First-principles data

DFT-HSE06 gives a MgV<sub>4</sub>S<sub>8</sub>(001) slab (F-43m) (t<sub>film</sub> = 4.9 Å) a net spin moment of 0.46 μB per atom.
DFT-r2SCAN gives a MgZn2-type YbCd<sub>2</sub>(10-10) slab (t<sub>film</sub> = 15.4 Å) (remark: doubtful) a density of electronic states g(E) within roughly 0.2 eV on either side of the Fermi level of 1.740 states/eV per atom.
r2SCAN+rVV10 gives a Pb<sub>7</sub>S<sub>3</sub>Se<sub>4</sub>(110) slab (C2/m) (t<sub>film</sub> = 8.3 Å) an ionization energy of 4.94 eV.
mBEEF gives an AlNbC<sub>2</sub>(10-10) slab (R-3m) (t<sub>film</sub> = 9.0 Å) an electron work function of 4.54 eV.
BEEF-vdW gives Mo2CoIr2Si4 (Imm2) (remark: doubtful: it includes the strain energy of another functional's geometry) a ΔH<sub>mix</sub> relative to Mo<sub>2</sub>Co<sub>3</sub>Si<sub>4</sub> (Imm2) and Mo<sub>2</sub>Ir<sub>3</sub>Si<sub>4</sub> (Imm2) of 21.66 meV atom⁻¹.
SCAN+rVV10 gives Cs<sub>3</sub>H<sub>2</sub>F (Immm) (remark: doubtful) a CBM effective mass of 0.78 m0.
DFT-PBEsol predicts that ScCo<sub>4</sub>Sb<sub>2</sub> (P4<sub>2</sub>/mnm) has a density of electronic states g(E) within roughly 0.4 eV on either side of the Fermi level of 1.204 states/eV per atom, a spin polarisation in the vicinity of the Fermi level of -23.98 %, a G<sub>VRH</sub> of 50.26 GPa, an E<sub>Hill</sub> of 135.0 GPa, a C<sub>11</sub> of 169.1 GPa and a C<sub>12</sub> of 128.1 GPa.
BEEF-vdW predicts that a MoCr<sub>4</sub>(110) slab (I4/m) (t<sub>film</sub> = 9.1 Å) has an electron work function of 4.05 eV.
r2SCAN+rVV10+SOC predicts that vacancy-ordered double perovskite Cs2HfBr6 (Fm-3m) has an E<sub>form</sub> of -2.13 eV/atom. In experiments on Cs2HfBr6 (Fm-3m), the formation enthalpy is -1793 kJ/mol (298 K).
DFT-HSE06 predicts that the (111) surface of Rh3Ni (Pm-3m) (4.3 Å film) (remark: doubtful) has a density of electronic states g(E) within roughly 0.2 eV on either side of the Fermi level of 0.522 states/eV per atom.
DFT-HSE06 predicts that a Ga<sub>Zn</sub> center in Cu<sub>2</sub>ZnSnO<sub>4</sub> (C2/m) (1 out of 4) has a theoretical maximum gap around the Fermi energy of 1.363 eV and a theoretical energy gap between occupied and unoccupied states of 0.000 eV.
DFT-r2SCAN gives Zr4Ta2C5 (C2/m) a density of electronic states g(E) within roughly 0.4 eV on either side of the Fermi level of 0.279 states/eV per atom.
DFT-r2SCAN predicts that a Cl<sub>Se</sub> center (site 1 of 2) in La<sub>6</sub>SnP<sub>2</sub>Se<sub>3</sub> (P-1) (1 out of 9) has a substitution energy E<sub>sub</sub> of 0.53 eV.
DFT-r2SCAN predicts that a neutral V<sub>Ir</sub> center in Y<sub>2</sub>Ir<sub>3</sub>Ga (P6<sub>3</sub>/mmc) (periodic cell with 36 atoms) has an average outward movement of the atoms coordinating the defect site of 0.005 Å and a displacement d<sub>max</sub> of the most displaced host atom of 0.056 Å.
HSEsol gives In substituting for Mo (next to 1 S, 2 Se and 3 Te) in Mo3S2SeTe3 (Cm) (1 in 15) a total magnetization of the cell of 3 μ_B and a maximum local spin moment of 0.457 μ_B.
DFT (LDA) gives a slab cut parallel to the (101) plane of FeAu<sub>4</sub> (approximately 8 Å thick, {551} in cubic notation) a net spin moment of 0.62 μB per atom.